First-principles data

Calculations on MgPd2Zn (P4/mmm) (P4/mmm order with 33% unlike pairs) with SevenNet-0 (machine-learned potential) yield an energy relative to the Fm-3m order of -13.20 meV/atom.

Calculations on FeTi2Si2 (C2/m) (-3% biaxial strain in the (001) plane) with mBEEF yield a volume of 13.1 Å³/atom.

With AM05, we obtain for ordered MnSi0.5Ge0.5 (P21) (remark: doubtful: it includes the strain energy of another functional's geometry) a formation energy of -0.36 eV/atom.

Calculations on CaZnAsI (R-3m) with LDA yield a hole mass (harmonic mean over directions) of 0.282 m_e.

With HSEsol, we obtain for Zn2Sc3AlO8 (R-3m) (on the lattice of Zn2Ga3AlO8) a theoretical band gap of 5.44 eV.

Calculations on KAgCl3 (C2/c) with vdW-DF-C09 (remark: doubtful: it relaxed to a cell whose proportions differ from the given one's by over 8%) yield a volume of 25.3 Å³/atom.

Calculations on Co3Ru2Cu2 (C2/m) (on the lattice of Co3Ni2Cu2) with HSE06 yield a density of states within about 0.2 eV of the Fermi level of 0.363 states/eV per atom, a spin polarisation near the Fermi level of 19.92 % and a largest spin moment on one atom of 2.054 μB.

Calculations on HgGeBi2 (I-42d) (+1.6% uniaxial strain along [110]) with HSE06 yield a density of states within about 0.2 eV of the Fermi level of 0.091 states/eV per atom.

Calculations on FePd6Ni2 (Fmmm) (+2.4% biaxial strain in the (001) plane) with PBEsol yield a longest distance from Pd to its first shell of neighbours of 2.858 Å and a strain normal to the (001) plane of -2.929 %.

Calculations on ordered La4WTe2Se0.5S0.5 (C2/m) (on the lattice of La8Sb2Te4SeS) with r2SCAN+SOC yield a density of states within about 0.4 eV of the Fermi level of 0.745 states/eV per atom.

With PET-OMAD-S (machine-learned potential), we obtain for Mg3RuPd2Pb3 (P-62m) a formation energy of -0.22 eV/atom.

Calculations on Ca2Al2S2Se3 (P-3m1) with LDA yield a theoretical smallest direct gap of 1.077 eV.

Calculations on SrGa2 (P6/mmm) (+4.5% uniaxial strain along [1-100]) with r2SCAN yield a lowest optical phonon at the zone centre (negative if imaginary) of 71.16 cm⁻¹.

Calculations on CaSF (C2/m) with r2SCAN (remark: doubtful) yield a hole mass (harmonic mean over directions) of 4.573 m_e.

Calculations on CSe2 (Pa-3) with HSE06+D3 yield an elastic constant C44 of 2.05 GPa and a Poisson's ratio (Hill average) of 0.279.

With HSE06, we obtain for CuGeF6 (R-3) a largest spin moment on one atom of 0.889 μB.